Relaxed structures from a DFT study of these cases:
- an N vacancy with added 2 H near the interface of Al2O3 on Al0.25Ga0.75N(0001)
- an N vacancy near the interface of Al2O3 on Al0.25Ga0.75N(0001)

They can include metastable forms and reference structures, such as a clean host or a free molecule. Learned potentials proposed many of the starting structures, and made any amorphous part.

A periodic cell (Al71Ga56H6N74O79, charge -2, net moment 1 μB), relaxed in r2SCAN:
286
Lattice="11.4785 0 0 -0.4415 11.47 0 -0.3357 -0.4538 23.5157" pbc="T T T"
N 5.583 3.183 0.016
N 0.807 10.094 0.047
N 8.732 2.401 0.136
N 2.536 4.003 0.109
N 10.957 4.802 0.103
N 7.851 5.501 0.051
N 0.365 1.686 0.179
N 4.716 6.297 0.193
N 6.926 8.596 0.171
N 3.957 9.332 0.243
N 6.546 0.167 0.3
N 1.745 7.086 0.268
N 10.048 7.85 0.32
N 9.121 10.924 0.32
Al 5.184 1.462 0.714
Ga 2.189 2.181 0.715
Ga 10.487 3.01 0.741
Ga 7.361 3.725 0.679
Ga 4.326 4.47 0.759
Ga 1.228 5.259 0.802
Ga 9.58 6.005 0.807
Ga 6.546 6.767 0.776
Al 3.493 7.579 0.843
Ga 0.364 8.357 0.85
Al 5.673 9.839 0.85
Ga 2.571 10.628 0.753
Ga 10.967 11.345 0.801
Al 8.294 0.724 0.87
Ga 8.673 9.095 0.898
N 8.255 0.688 2.741
N 5.188 1.398 2.653
N 2.169 2.171 2.684
N 10.532 2.973 2.692
N 7.414 3.734 2.668
N 4.324 4.497 2.711
N 6.532 6.804 2.726
N 3.408 7.566 2.726
N 5.673 9.893 2.731
N 2.566 10.675 2.708
N 10.964 11.376 2.742
N 1.253 5.308 2.751
N 9.624 6.02 2.755
N 0.409 8.312 2.789
N 8.735 9.095 2.809
Al 6.521 0.183 3.321
Al 3.459 0.937 3.325
Ga 8.751 2.48 3.343
Ga 5.654 3.206 3.302
Ga 2.56 3.974 3.343
Ga 3.881 9.371 3.348
Ga 0.385 1.703 3.355
Ga 10.962 4.75 3.377
Ga 7.845 5.51 3.354
Ga 4.762 6.288 3.351
Al 1.696 7.048 3.376
Ga 10.083 7.813 3.382
Ga 6.964 8.583 3.405
Ga 0.827 10.123 3.4
Ga 9.179 10.896 3.388
N 6.557 0.168 5.209
N 3.438 0.902 5.232
N 5.672 3.236 5.248
N 0.344 1.727 5.312
N 8.809 2.478 5.297
N 2.565 3.966 5.293
N 10.944 4.709 5.334
N 7.833 5.556 5.304
N 4.813 6.32 5.306
N 1.685 7.033 5.271
N 10.057 7.846 5.329
N 3.859 9.395 5.295
N 0.86 10.137 5.346
N 9.196 10.836 5.336
N 7.011 8.562 5.354
Ga 5.221 1.439 5.85
Ga 8.312 0.681 5.913
Al 10.529 2.959 5.941
Ga 7.443 3.742 5.902
Ga 4.335 4.509 5.888
Ga 1.245 5.244 5.949
Ga 9.629 6.035 5.923
Al 6.547 6.808 5.911
Ga 3.447 7.589 5.92
Ga 0.372 8.334 5.938
Al 8.757 9.087 5.934
Ga 5.653 9.87 5.913
Al 2.588 10.655 5.942
Ga -0.067 -0.076 5.959
Ga 2.139 2.177 5.972
N 5.277 1.472 7.753
N 10.524 2.905 7.846
N 7.484 3.72 7.849
N 4.279 4.495 7.83
N 6.547 6.805 7.798
N 8.778 9.097 7.83
N 2.621 10.649 7.842
N -0.037 -0.041 7.909
N 8.33 0.706 7.867
N 1.276 5.199 7.918
N 9.646 6.028 7.865
N 3.451 7.634 7.868
N 0.38 8.329 7.879
N 5.607 9.871 7.859
N 2.113 2.192 7.957
Al 8.773 2.451 8.448
Ga 5.672 3.252 8.4
Ga 4.765 6.301 8.422
Ga 6.984 8.614 8.442
Ga 6.548 0.192 8.473
Al 0.36 1.692 8.545
Al 2.591 3.935 8.5
Ga 10.924 4.717 8.497
Ga 7.868 5.534 8.47
Ga 1.695 7.037 8.486
Ga 10.098 7.806 8.525
Al 3.87 9.393 8.489
Ga 0.856 10.129 8.52
Ga 9.225 10.886 8.5
Ga 3.574 0.952 8.629
N 8.755 2.468 10.331
N 5.618 3.283 10.335
N 4.758 6.263 10.339
N 6.488 0.188 10.436
N 2.64 3.915 10.427
N 7.822 5.535 10.421
N 1.686 6.96 10.428
N 6.95 8.679 10.377
N 3.867 9.404 10.381
N 0.805 10.074 10.447
N 9.213 10.883 10.449
N 0.223 1.709 10.481
N 10.86 4.689 10.469
N 10.093 7.762 10.478
Ga 4.977 1.472 10.75
Ga 7.392 3.707 10.902
Ga 1.22 5.17 10.88
Al 10.412 2.946 11.042
Al 4.384 4.532 10.975
Ga 6.498 6.85 10.959
Ga 3.458 7.568 11.014
Ga 8.764 9.102 10.998
Al 5.606 9.904 10.966
Ga 8.271 0.686 11.05
Ga -0.055 -0.162 11.159
Ga 1.944 2.242 11.206
Ga 9.549 6.014 11.173
Ga 0.41 8.245 11.186
H 2.59 0.841 11.356
Al 2.408 10.097 11.417
H 2.066 8.677 12.13
H 8.343 0.719 12.586
O 7.317 3.339 12.74
O 4.754 4.735 12.732
O 1.098 5.038 12.716
O 6.637 7.304 12.734
O 5.39 9.854 12.719
O 4.63 2.025 12.767
O 3.959 7.39 12.793
O 9.058 8.983 12.838
O 10.361 3.005 12.877
O 9.014 6.091 13.022
O -0.187 10.73 12.982
O 2.662 10.859 13.033
O 1.769 2.54 13.104
O 0.115 7.847 13.115
Al 5.659 3.33 13.563
Al 8.186 7.638 13.558
Al 8.733 2.839 13.738
Al 0.435 3.644 13.725
Al 5.352 8.224 13.69
Al 4.002 5.961 13.827
Al 0.803 6.388 13.807
Al 4.265 10.691 13.81
Al 10.581 9.23 13.924
Al 3.271 2.2 13.971
Al 1.595 -0.259 14.237
O 8.655 1.277 14.639
O -0.383 5.327 14.622
O 2.392 6.166 14.653
O 5.497 0.422 14.809
O 4.114 3.577 14.832
Al 9.308 5.683 14.808
O 6.968 8.528 14.765
O 4.297 9.276 14.862
O 5.107 6.717 14.952
O 9.559 7.573 15.017
O 0.386 0.818 15.064
O 3.007 0.817 15.092
O 6.637 2.902 15.073
O 8.992 3.931 15.06
O 0.765 9.693 15.146
O 9.47 10.191 15.125
Al 10.13 0.45 15.278
Al 7.007 1.09 15.434
O 0.814 3.376 15.456
O 7.521 5.831 15.567
Al 7.996 9.527 15.844
Al 6.506 7.215 16.026
Al 7.466 4.116 16.181
Al 4.449 0.785 16.35
Al -0.127 4.742 16.37
Al 2.346 6.363 16.417
O 7.238 10.996 16.396
Al 4.033 9.031 16.547
Al 0.533 1.928 16.56
Al 4.332 3.883 16.575
O 2.512 8.111 16.726
O 10.283 1.276 16.804
O 9.744 5.681 16.846
Al 0.988 9.129 16.78
O 0.73 6.157 16.883
Al 9.637 7.469 16.911
O 6.122 1.333 17.035
O 7.978 8.173 17.006
O 3.812 2.304 17.165
O 5.912 4.416 17.237
O 5.307 7.949 17.227
O 3.255 5.134 17.293
O 10.805 8.775 17.3
O 3.931 10.667 17.278
O -0.242 3.408 17.584
O 8.46 3.695 17.675
Al 7.141 0.283 17.921
O 1.478 1.325 17.999
Al 9.587 2.385 17.968
O 1.568 9.816 18.368
Al 9.067 5.242 18.562
O 8.46 1.099 18.653
Al 3.293 2.258 18.85
O 9.721 7.13 18.874
Al 5.061 7.582 18.945
Al 10.264 9.196 18.978
Al 1.507 -0.076 19.101
Al 5.886 4.548 19.057
O 5.884 10.694 19.075
O 2.098 3.599 19.209
Al 2.914 5.23 19.239
O 3.735 8.73 19.249
O 8.668 10.019 19.187
Al 4.067 10.57 19.199
O -0.645 10.914 19.183
Al 0.265 3.35 19.346
O 4.642 5.919 19.301
O 1.68 6.568 19.356
O 3.397 0.533 19.456
O 10.529 2.056 19.5
O 4.799 3.192 19.547
O 10.632 4.846 19.508
Al 1.941 8.371 19.524
Al 9.828 0.379 19.556
O 7.521 5.133 19.573
Al -0.186 6.578 19.694
Al 7.098 9.599 19.71
O 6.495 8.004 19.797
O 0.121 8.431 19.949
O 1.58 -0.34 21.009
O 6.716 1.995 21.205
O 0.539 3.522 21.214
O 3.036 5.044 21.166
O 3.978 10.53 21.172
O 9.277 0.516 21.28
O 2.049 8.592 21.338
O 3.392 2.206 21.404
Al 5.231 2.853 21.432
O 5.79 4.684 21.414
Al 3.18 0.378 21.544
O 8.929 3.77 21.46
Al 7.588 5.051 21.518
O 10.824 6.295 21.457
O 7.226 9.677 21.48
O 8.021 6.847 21.593
O 4.817 7.56 21.579
O 10.011 9.197 21.6
Al 0.47 9.521 21.623
Al 2.232 3.559 21.75
Al 10.588 4.47 21.709
Al 6.623 7.991 21.749
Al 8.335 2.037 21.76
Al 4.462 5.815 21.847
Al 3.67 8.925 21.9
Al 9.629 7.461 22.014
Al 8.739 10.391 22.023
H 0.024 1.207 22.672
H 6.24 -0.305 22.79
H 1.373 6.654 22.763
N 3.168 0.434 23.513

A periodic cell (Al71Ga56H6N74O79, charge -2, net moment 1 μB), relaxed in r2SCAN:
286
Lattice="11.4785 0 0 -0.4415 11.47 0 -0.3357 -0.4538 23.5157" pbc="T T T"
N 3.497 0.886 0.005
N 5.584 3.178 0.026
N 0.801 10.093 0.046
N 8.73 2.399 0.138
N 2.532 3.999 0.113
N 10.954 4.798 0.098
N 7.85 5.497 0.055
N 0.362 1.683 0.18
N 4.72 6.292 0.18
N 6.929 8.594 0.17
N 3.955 9.333 0.238
N 6.545 0.166 0.297
N 1.742 7.081 0.258
N 10.046 7.845 0.311
N 9.117 10.92 0.313
Al 5.182 1.457 0.717
Ga 2.187 2.178 0.718
Ga 10.484 3.008 0.739
Ga 7.357 3.72 0.68
Ga 2.569 10.623 0.748
Ga 4.327 4.467 0.753
Ga 1.225 5.254 0.797
Ga 9.579 6.001 0.803
Ga 6.544 6.764 0.77
Al 3.495 7.572 0.827
Ga 0.361 8.351 0.838
Al 5.674 9.837 0.844
Ga 10.959 11.341 0.795
Al 8.293 0.721 0.87
Ga 8.674 9.091 0.893
N 8.258 0.679 2.742
N 5.187 1.386 2.651
N 2.167 2.162 2.684
N 10.532 2.964 2.688
N 7.415 3.722 2.668
N 4.327 4.485 2.705
N 1.251 5.298 2.744
N 6.536 6.793 2.719
N 3.408 7.549 2.709
N 5.678 9.885 2.721
N 2.563 10.661 2.701
N 10.961 11.368 2.731
N 9.625 6.009 2.751
N 0.405 8.299 2.773
N 8.739 9.086 2.803
Al 6.522 0.173 3.326
Al 3.458 0.924 3.325
Ga 8.752 2.471 3.35
Ga 5.654 3.191 3.306
Ga 2.562 3.968 3.341
Ga 4.765 6.276 3.346
Ga 3.886 9.354 3.329
Ga 0.383 1.692 3.356
Ga 10.963 4.739 3.378
Ga 7.845 5.496 3.355
Al 1.695 7.039 3.366
Ga 10.083 7.801 3.383
Ga 6.966 8.574 3.401
Ga 0.819 10.108 3.386
Ga 9.181 10.886 3.393
N 6.556 0.156 5.21
N 3.432 0.881 5.225
N 5.672 3.208 5.247
N 0.344 1.71 5.305
N 8.813 2.468 5.297
N 2.567 3.962 5.283
N 10.949 4.693 5.327
N 7.833 5.532 5.3
N 4.818 6.301 5.292
N 1.681 7.025 5.255
N 10.057 7.827 5.325
N 7.015 8.548 5.341
N 3.868 9.365 5.261
N 0.845 10.113 5.317
N 9.205 10.826 5.334
Ga 8.313 0.668 5.923
Ga 5.212 1.414 5.874
Ga 7.437 3.717 5.921
Ga 4.346 4.488 5.893
Ga 9.628 6.013 5.924
Al 6.553 6.794 5.907
Ga 3.448 7.566 5.909
Ga 0.372 8.32 5.947
Al 8.758 9.076 5.934
Ga 5.652 9.855 5.913
Al 2.58 10.608 5.9
Ga -0.054 -0.094 5.977
Ga 2.138 2.171 5.964
Al 10.536 2.943 5.952
Ga 1.247 5.242 5.951
N 5.238 1.429 7.785
N 4.305 4.473 7.819
N 6.563 6.793 7.785
N 3.452 7.588 7.845
N 8.779 9.089 7.822
N 5.607 9.851 7.845
N 2.606 10.548 7.756
N -0.005 -0.064 7.926
N 8.341 0.696 7.859
N 2.117 2.208 7.926
N 10.545 2.889 7.853
N 7.475 3.684 7.862
N 1.275 5.212 7.908
N 9.644 6 7.858
N 0.37 8.306 7.886
Ga 4.784 6.279 8.409
Ga 6.982 8.61 8.45
Ga 6.547 0.181 8.509
Al 8.792 2.434 8.463
Ga 5.656 3.196 8.463
Al 2.606 3.96 8.502
Ga 10.938 4.705 8.509
Ga 7.863 5.506 8.472
Ga 1.699 7.037 8.515
Ga 10.08 7.785 8.514
Al 3.871 9.345 8.466
Ga 9.239 10.88 8.508
Ga 3.483 0.877 8.558
Al 0.397 1.678 8.574
Ga 0.877 10.088 8.57
H 2.792 0.219 9.971
N 8.823 2.467 10.342
N 4.799 6.282 10.315
N 6.526 0.192 10.415
N 5.644 3.291 10.383
N 2.665 4.079 10.382
N 7.831 5.524 10.414
N 6.948 8.688 10.378
N 3.853 9.326 10.355
N 9.259 10.882 10.445
N 0.368 1.697 10.504
N 10.89 4.694 10.477
N 1.683 7.033 10.482
N 10.048 7.741 10.458
N 0.835 9.979 10.544
Ga 7.428 3.687 10.905
Ga 1.243 5.209 10.902
Ga 8.28 0.675 11.037
Ga 4.792 1.555 11.006
Al 10.511 2.918 11.043
Al 4.412 4.574 10.965
Ga 6.52 6.858 10.952
Ga 3.501 7.542 10.995
Ga 8.752 9.118 10.991
Al 5.575 9.937 10.968
Ga 2.287 2.205 11.133
Ga -0.007 -0.159 11.179
Ga 9.544 5.992 11.166
Ga 0.319 8.234 11.151
Al 2.57 10.516 11.194
H 4.388 0.032 11.583
H 8.397 0.73 12.575
O 4.815 4.789 12.713
O 1.117 5.075 12.742
O 6.591 7.28 12.736
O 5.347 9.78 12.716
O 7.402 3.395 12.763
O 3.824 7.341 12.815
O 9.045 8.97 12.828
O 10.427 3.012 12.882
O 4.744 2.127 12.997
O 9.015 6.116 13.015
O 2.49 10.646 13.046
O -0.285 10.778 13.016
O 1.845 2.571 13.091
O 0.201 7.926 13.08
Al 8.138 7.647 13.547
Al 5.758 3.454 13.567
Al 8.811 2.859 13.732
Al 0.51 3.63 13.695
Al 5.266 8.182 13.678
Al 4.181 10.667 13.746
Al 0.812 6.436 13.811
Al 3.944 5.869 13.895
Al 10.553 9.25 13.923
Al 3.303 2.332 14.035
Al 1.564 -0.268 14.206
O 8.65 1.313 14.648
O -0.381 5.419 14.658
O 2.34 6.205 14.73
O 5.506 0.336 14.797
Al 9.307 5.714 14.794
O 6.939 8.527 14.761
O 4.223 9.258 14.844
O 4.014 3.863 14.851
O 5.075 6.718 14.947
O 3.039 0.852 15.045
O 9.551 7.605 15.016
O 0.392 0.835 15.075
O 6.586 2.952 15.113
O 9.01 3.953 15.068
O 9.441 10.202 15.123
O 0.714 9.711 15.17
Al 10.127 0.456 15.27
Al 6.981 1.096 15.398
O 0.794 3.402 15.45
O 7.51 5.847 15.54
Al 7.966 9.533 15.83
Al 6.475 7.22 16.008
Al 7.472 4.143 16.188
Al 4.454 0.772 16.304
Al -0.158 4.757 16.368
O 7.239 11.009 16.394
Al 0.519 1.947 16.55
Al 2.288 6.373 16.485
Al 3.995 9.03 16.528
Al 4.334 3.966 16.593
O 10.28 1.271 16.81
O 2.465 8.124 16.778
Al 0.961 9.166 16.798
O 9.709 5.706 16.864
Al 9.61 7.492 16.91
O 6.105 1.333 17.011
O 0.7 6.114 17.021
O 7.953 8.187 17.01
O 3.82 2.346 17.103
O 5.274 7.952 17.222
O 5.917 4.48 17.263
O 10.788 8.783 17.321
O 3.906 10.67 17.27
O 3.255 5.183 17.362
O -0.264 3.411 17.58
O 8.451 3.705 17.684
Al 7.131 0.296 17.901
O 1.492 1.356 18
Al 9.576 2.39 17.962
O 1.559 9.845 18.387
Al 9.058 5.255 18.572
O 8.444 1.109 18.655
Al 3.255 2.261 18.776
O 9.71 7.144 18.904
Al 5.05 7.594 18.94
Al 10.251 9.2 18.995
Al 1.497 -0.053 19.111
Al 5.879 4.563 19.079
O 5.872 10.711 19.064
O 2.087 3.604 19.217
O 8.661 10.032 19.212
Al 4.053 10.588 19.178
O -0.652 10.927 19.192
Al 0.256 3.355 19.339
Al 2.911 5.237 19.262
O 3.731 8.747 19.271
O 4.642 5.939 19.363
O 1.692 6.583 19.407
O 3.388 0.557 19.454
O 10.52 2.061 19.499
O 4.775 3.202 19.535
O 10.623 4.846 19.525
Al 1.939 8.387 19.528
Al 9.814 0.387 19.551
O 7.52 5.136 19.592
Al -0.179 6.582 19.68
Al 7.08 9.616 19.704
O 6.486 8.016 19.795
O 0.12 8.445 19.957
O 1.571 -0.318 21.021
O 6.707 1.994 21.21
O 0.535 3.512 21.219
O 3.029 5.038 21.184
O 3.975 10.551 21.176
O 9.273 0.523 21.284
O 2.045 8.616 21.346
O 3.401 2.208 21.436
Al 5.218 2.85 21.416
O 5.79 4.674 21.418
Al 3.179 0.389 21.544
O 8.925 3.768 21.469
Al 7.585 5.049 21.52
O 10.829 6.299 21.458
O 7.209 9.687 21.48
O 8.014 6.849 21.598
O 4.818 7.572 21.593
O 10.003 9.2 21.601
Al 0.466 9.53 21.618
Al 10.586 4.473 21.692
Al 6.62 7.997 21.743
Al 8.327 2.039 21.759
Al 2.229 3.551 21.75
Al 4.465 5.82 21.824
Al 3.671 8.941 21.89
Al 9.627 7.46 22.001
Al 8.728 10.393 22.013
H 0.024 1.208 22.674
H 6.239 -0.303 22.787
H 1.366 6.644 22.754

A periodic cell (Al71Ga56H6N74O79, charge +1), relaxed in r2SCAN:
286
Lattice="11.4785 0 0 -0.4415 11.47 0 -0.3357 -0.4538 23.5157" pbc="T T T"
N 3.499 0.886 0.016
N 5.583 3.178 0.03
N 8.735 2.398 0.147
N 2.53 3.997 0.118
N 10.96 4.79 0.135
N 7.853 5.495 0.064
N 0.805 10.087 0.06
N 0.365 1.678 0.196
N 4.719 6.293 0.193
N 6.928 8.592 0.181
N 6.546 0.163 0.312
N 1.743 7.078 0.276
N 10.052 7.84 0.323
N 3.954 9.33 0.255
N 9.123 10.919 0.321
Al 5.185 1.455 0.725
Ga 2.188 2.177 0.727
Ga 7.363 3.718 0.685
Ga 10.487 2.998 0.759
Ga 4.325 4.469 0.758
Ga 1.233 5.255 0.818
Ga 9.58 6.001 0.819
Ga 6.546 6.763 0.779
Al 3.494 7.572 0.846
Ga 2.57 10.621 0.761
Ga 10.963 11.335 0.805
Al 8.296 0.718 0.875
Ga 0.364 8.348 0.855
Ga 8.677 9.089 0.898
Al 5.674 9.834 0.856
N 8.264 0.679 2.75
N 5.191 1.392 2.667
N 2.169 2.165 2.699
N 10.534 2.965 2.707
N 7.421 3.727 2.675
N 4.326 4.494 2.714
N 6.535 6.795 2.733
N 3.41 7.556 2.732
N 5.675 9.884 2.739
N 2.566 10.665 2.721
N 10.965 11.366 2.747
N 1.255 5.302 2.764
N 9.63 6.011 2.767
N 0.41 8.301 2.795
N 8.74 9.085 2.814
Al 6.53 0.172 3.319
Al 3.461 0.928 3.327
Ga 8.754 2.471 3.347
Ga 5.658 3.206 3.294
Ga 2.564 3.973 3.341
Ga 3.885 9.358 3.343
Ga 0.381 1.691 3.353
Ga 10.967 4.742 3.385
Ga 7.848 5.503 3.355
Ga 4.765 6.283 3.354
Al 1.699 7.042 3.384
Ga 10.086 7.804 3.386
Ga 6.967 8.575 3.404
Ga 0.822 10.109 3.397
Ga 9.183 10.885 3.39
N 6.57 0.154 5.212
N 3.442 0.892 5.25
N 5.68 3.24 5.244
N 0.34 1.711 5.313
N 8.815 2.471 5.305
N 2.567 3.97 5.293
N 10.956 4.698 5.345
N 7.84 5.548 5.307
N 4.812 6.315 5.314
N 1.69 7.029 5.285
N 10.062 7.835 5.337
N 3.863 9.379 5.296
N 0.852 10.118 5.345
N 9.206 10.827 5.344
N 7.011 8.555 5.357
Ga 5.25 1.441 5.806
Ga 8.325 0.673 5.91
Ga 2.12 2.189 5.925
Ga 7.453 3.736 5.897
Ga 4.339 4.505 5.885
Ga 9.636 6.021 5.919
Al 6.552 6.799 5.908
Ga 3.45 7.581 5.931
Ga 0.372 8.319 5.947
Al 8.759 9.077 5.931
Ga 5.654 9.857 5.908
Al 2.578 10.621 5.905
Ga -0.06 -0.091 5.968
Al 10.535 2.949 5.95
Ga 1.25 5.245 5.963
N 5.3 1.472 7.728
N 4.288 4.488 7.831
N 6.553 6.796 7.799
N 8.775 9.084 7.831
N 2.599 10.617 7.824
N -0.023 -0.066 7.929
N 8.341 0.697 7.872
N 2.11 2.194 7.926
N 10.544 2.888 7.861
N 7.495 3.707 7.85
N 1.29 5.201 7.942
N 9.657 6.007 7.862
N 3.452 7.635 7.893
N 0.382 8.31 7.9
N 5.599 9.864 7.867
Ga 3.537 0.949 8.278
Ga 6.565 0.175 8.446
Ga 5.685 3.26 8.383
Ga 4.773 6.297 8.417
Ga 6.982 8.603 8.438
Al 8.789 2.445 8.456
Al 2.602 3.93 8.524
Ga 10.94 4.704 8.508
Ga 7.88 5.524 8.457
Ga 1.702 7.032 8.526
Ga 10.086 7.784 8.511
Al 3.866 9.394 8.507
Ga 9.23 10.867 8.499
Al 0.369 1.668 8.579
Ga 0.837 10.09 8.555
H 4.074 0.995 9.866
N 8.775 2.464 10.347
N 5.644 3.309 10.331
N 4.762 6.28 10.341
N 6.528 0.16 10.425
N 2.667 3.866 10.426
N 7.843 5.537 10.408
N 6.933 8.672 10.377
N 3.807 9.496 10.427
N 9.216 10.847 10.449
N 0.26 1.654 10.509
N 10.895 4.673 10.476
N 1.707 6.989 10.505
N 10.067 7.735 10.463
N 0.827 10.006 10.525
Ga 5.311 1.54 10.885
Ga 7.437 3.737 10.923
Ga 1.274 5.119 10.9
Ga 6.513 6.837 10.943
Ga 8.33 0.671 11.05
Al 10.463 2.917 11.045
Al 4.354 4.54 10.959
Ga 3.489 7.609 10.994
Ga 8.748 9.077 11.005
Al 5.6 9.887 10.984
Ga -0.07 -0.189 11.185
Ga 9.574 5.979 11.169
Ga 0.34 8.208 11.157
Ga 2.113 1.911 11.286
Al 2.423 10.634 11.284
H 8.299 0.712 12.585
O 4.992 1.958 12.739
O 4.682 4.723 12.729
O 1.075 5.046 12.73
O 6.653 7.242 12.725
O 5.397 9.81 12.736
O 7.32 3.447 12.769
O 3.898 7.44 12.798
O 9.078 8.932 12.833
O 10.348 2.994 12.884
O 9.082 6.058 13.033
O -0.234 10.73 13.003
O 1.755 2.526 13.096
O 0.225 7.884 13.09
O 2.6 10.668 13.084
H 5.109 1.255 13.441
Al 5.64 3.446 13.622
Al 8.206 7.589 13.557
Al 8.716 2.85 13.734
Al 0.405 3.643 13.686
Al 5.388 8.163 13.695
Al 3.948 5.978 13.817
Al 0.793 6.381 13.828
Al 4.205 10.518 13.833
Al 10.58 9.212 13.951
Al 1.108 11.193 14.243
O 8.593 1.274 14.614
Al 2.637 2.525 14.634
O 5.405 0.412 14.701
O -0.336 5.198 14.682
O 2.372 6.176 14.675
O 6.983 8.48 14.745
Al 9.319 5.647 14.831
O 4.054 3.633 14.879
O 5.117 6.662 14.92
O 4.351 9.192 14.921
O 9.633 7.543 15.009
O 0.329 0.829 15.051
O 6.579 2.914 15.091
O 8.984 3.899 15.084
O 9.427 10.181 15.116
O 2.906 0.836 15.164
O 0.71 9.689 15.166
Al 10.073 0.441 15.256
Al 6.947 1.068 15.398
O 1.162 3.255 15.405
O 7.531 5.818 15.543
Al 7.957 9.521 15.833
Al 6.502 7.186 16.028
Al 7.456 4.116 16.195
Al 4.376 0.785 16.351
Al 2.353 6.402 16.437
O 7.161 10.983 16.351
Al -0.16 4.853 16.472
Al 0.492 1.877 16.59
Al 4.35 3.938 16.63
Al 4.038 9.017 16.607
O 2.501 8.14 16.735
O 10.229 1.269 16.786
O 9.728 5.7 16.844
Al 0.965 9.137 16.806
O 0.718 6.257 16.88
Al 9.635 7.494 16.921
O 6.055 1.303 16.98
O 7.967 8.161 16.981
O 3.768 2.342 17.152
O 5.301 7.899 17.236
O 5.926 4.45 17.273
O 3.244 5.17 17.32
O 10.779 8.805 17.326
O 3.906 10.672 17.269
O -0.204 3.398 17.469
O 8.452 3.721 17.681
Al 7.087 0.272 17.893
Al 9.521 2.374 17.945
O 1.437 1.309 18.011
O 1.553 9.82 18.392
O 8.409 1.091 18.625
Al 9.054 5.263 18.586
Al 3.301 2.271 18.87
O 9.703 7.129 18.878
Al 5.061 7.574 18.968
Al 10.246 9.207 19.009
Al 1.489 -0.077 19.128
Al 5.889 4.558 19.112
O 5.855 10.694 19.066
O 2.09 3.6 19.203
O 3.728 8.73 19.233
O 8.644 10.031 19.183
Al 4.042 10.573 19.212
O -0.664 10.924 19.22
Al 0.259 3.346 19.313
Al 2.902 5.237 19.266
O 4.634 5.916 19.342
O 10.492 2.079 19.438
O 10.67 4.853 19.407
O 1.672 6.57 19.362
Al 9.795 0.386 19.54
O 3.381 0.542 19.452
O 4.799 3.185 19.546
Al 1.932 8.37 19.535
O 7.528 5.136 19.6
Al -0.193 6.575 19.695
Al 7.077 9.618 19.724
O 6.496 8.014 19.806
O 0.108 8.424 19.963
O 1.574 -0.337 21.03
O 6.716 1.998 21.218
O 0.523 3.506 21.202
O 3.022 5.038 21.181
O 3.962 10.531 21.176
O 9.276 0.527 21.274
O 2.044 8.591 21.347
O 3.388 2.205 21.412
O 5.79 4.677 21.413
O 10.793 6.255 21.444
Al 5.229 2.846 21.452
O 8.941 3.768 21.468
Al 7.593 5.051 21.537
O 7.213 9.691 21.492
Al 3.171 0.378 21.563
O 8.011 6.848 21.608
O 4.813 7.566 21.585
O 10.001 9.19 21.603
Al 0.465 9.518 21.634
Al 8.334 2.038 21.77
Al 2.217 3.551 21.756
Al 10.593 4.445 21.759
Al 4.459 5.816 21.841
Al 6.62 7.997 21.756
Al 3.664 8.926 21.911
Al 9.624 7.45 22.014
Al 8.736 10.396 22.021
H 0.024 1.201 22.69
H 6.243 -0.309 22.802
H 1.375 6.643 22.771
